OH-terminated α-cristobalite SiO2(101), 4.9 single SiOH/nm², reaction O-SiMe3* + SiCl4 → O-SiCl3* + SiMe3Cl (inhibitor's displacement; following O-H* + SiMe3(NMe2) → O-SiMe3* + HNMe2; the grafted Si is bonded to one O of the surface), lateral cell area of 1.63 nm² / HSE06-D3(BJ)//r2SCAN+rVV10 (remark: not checked against measurements) / adsorption energy before reaction (negative if bound): -0.53 eV / reaction energy (from the separated reactants to the separated products): -0.21 eV / reaction energy (from the separated reactants to the adsorbed products, before desorption): -0.73 eV / desorption energy of the gaseous product: 0.53 eV
amorphous InGaZnO4, O atom (neighbours Ga at 1.92 Å (which has 4 O), Zn at 1.97 Å (4 O), In at 2.13 Å (5 O), Zn at 2.25 Å (5 O); 2.48 Å from the defect) at an O vacancy (charge 0; the missing O was bonded to 3 In and 1 Ga; nearest metals Ga at 1.8 Å, In at 2.0 Å, In at 2.3 Å, In at 2.6 Å and Ga at 3.6 Å) / r2SCAN ΔSCF (remark: not checked against measurements; a learned potential made the glass; it may ionize in a larger cell) / core-level O 1s binding-energy shift (relative to its element's mean in the defect-free film): 0.24 eV